DFT results

Within r²SCAN, AsBa2Mg4P2Sb [I4mm] is found to have a mean electron mass of 0.34 m_e.
TaAs [I41md] (at 8 GPa) was studied in PET-OMAD-S (machine-learned potential), where its bulk modulus equals 215 GPa.
Within LAK, Sb2Se3 [P21/m] is found to have a calculated band gap of 0.64 eV. As measured, Sb2Se3 (phase not stated) has a band gap of 1.2 eV (direct, approximate value).
Within HSE06+D3, At2Ca2ClF [P-4m2] is found to have a density of 5.192 g/cm³, a mean distance to the nearest neighbour of 2.902 Å, a mean distance from F to its 4 nearest neighbours of 2.637 Å and a mean distance from Cl to its 4 nearest neighbours of 2.637 Å.
Sr6AsP3 [Cm] was studied in r²SCAN (remark: doubtful: it relaxed to a cell whose proportions differ from the given one's by over 8%), where its mean electron mass equals 0.71 m_e.
Within PBEsol, P3W2 [P-6m2] is found to have a lowest optical phonon at the zone centre (negative if imaginary) of 112.0 cm⁻¹.
Within PBEsol, ordered Ba0.25Ca0.75Al2 [P3m1] is found to have a bulk modulus of 54 GPa.
Within MACE-MPA-0 (machine-learned potential), CdCu2SeSnTe3 [Cm] is found to have a bulk modulus of 43 GPa.
Within SCAN, AlNi7 [I4/mmm] is found to have a net moment of 0.48 μB/atom.
delafossite CuLaO2 [R-3m] ((0001) in-plane biaxial strain of +2.4%) was studied in PBEsol, where its lowest optical phonon at the zone centre (negative if imaginary) equals 110.4 cm⁻¹.
Within PET-OMAD-S (machine-learned potential), Cd4ZnS5 [I-4m2] is found to have an elastic constant C44 of 27.25 GPa, a Poisson's ratio (Hill average) of 0.361, a longitudinal speed of sound in a polycrystal of 4.318 km/s, a transverse speed of sound in a polycrystal of 2.014 km/s and an elastic Debye temperature of 235.5 K.
K2NbSbO6 [Fm-3m] was studied in mBJ, where its calculated smallest direct gap equals 3.263 eV.
Within GLLB-SC, AsBaBeH [P3m1] is found to have a mean electron mass of 0.75 m_e.
Bi4SOSe2Cl4 [Cm] (+3% uniaxial strain along [001]) was studied in MS-PBEl, where its calculated smallest direct gap equals 1.847 eV.
MoSiTa [Cmcm] was studied in r²SCAN+rVV10, where its volume equals 15.5 Å³/atom.
Within PET-OMAD-S (machine-learned potential), InAl3AsBi3 [R3m] (remark: without LO-TO splitting) is found to have a top optical phonon of 325 cm-1.